Calculations on Ag2 Sr1 Zn2 in I4/mmm with r²SCAN yield an unscreened Drude ħω_p of 5.78 eV, a minimum Drude plasma frequency over polarization directions of 5.28 eV, a lowest plasmon energy ħω_pl of 8.54 eV, a plasmonic quality factor −ε1/ε2 at 633 nm of 1.4, a solar absorptance of an opaque sample of 22 % and a daylight transmission at 10 nm thickness of 33 %.